Heusler Pd2TiSn [Fm-3m], (111) surface / r2SCAN+rVV10 / surface formation energy 1.7 J/m2
Cd2 Cs2 O3 (111̄) [P2₁/m] / r2SCAN+rVV10 / surface formation energy 0.6 J/m2
Pa3Al [I4/mmm], (100) surface / r2SCAN+rVV10 / surface formation energy 2.0 J/m2
ordered Sn₀.₅Si₀.₅S₂ (111) [C2/m] / r2SCAN+rVV10 / surface formation energy 0.2 J/m2
Cu2 Li1 P2 (100) [I4/mmm] / r2SCAN+rVV10 / surface formation energy 1.0 J/m2
B4 O7 Sr1 (010) [Pmn2₁] / r2SCAN / surface formation energy 0.9 J/m2
Pd1 Th2 (101) [I4/mcm] / PBE / surface formation energy 1.2 J/m2
ordered HfNI₀.₅Br₀.₅ (001) [P2₁/m] / r2SCAN+D4 / surface formation energy 0.1 J/m2
YAl2Si2 [P-3m1], (01-12) surface / r2SCAN / surface formation energy 0.9 J/m2
Co1 Ta2 (211) [I4/mcm], nonmagnetic calculation / r2SCAN / surface formation energy 2.8 J/m2
La5 Pb3 Se1 (101̄1) [P6₃/mcm] / PBE / surface formation energy 0.8 J/m2
TaWB6 [R3m], (11-23) surface / r2SCAN / surface formation energy 2.9 J/m2
half-Heusler ZrNiSn (100), nonmagnetic calculation / r2SCAN+rVV10 / surface formation energy 2.2 J/m2
BaPd2Si [Cmcm], (110) surface / r2SCAN / surface formation energy 0.8 J/m2
Lu2NiIr [Fm-3m], (111) surface, another cut, no spin / r2SCAN / surface formation energy 1.6 J/m2
CaLa2Pt2 [Cmmm], (111) surface / r2SCAN+rVV10 / surface formation energy 0.9 J/m2